| Formula | Space group | System | Method | Calculated E$_{g}$ [eV] |
|---|---|---|---|---|
| MoW$_{4}$ | C2/m | +2.4% biaxial strain in the (100) plane | DFT (PBE) | 0.0 |